Calculated properties

Crystal, System, Theory, Remark, Result
the aqueous oxidation of the Si-H bond of SiH(SiH3)2-H (a cluster model of silicon) by H2O2, "6 further explicit waters, etchant at 1 mol/L, an alternative to the lowest path found, one-step oxidation", r2SCAN-D4/SMD//B3LYP-D4, this method missed its lab check, Gibbs energy barrier at 25 °C (largest rise from the reactants or any minimum reached first) 99.4 kJ/mol
interstitial B in amorphous Ta40W35Si25, "relaxed from the largest voids, mean over sites", PBEsol on r2SCAN geometries, not checked against measurements; a learned potential made the glass; the glass settled further at some sites, solution energy (against bulk B) -0.62 eV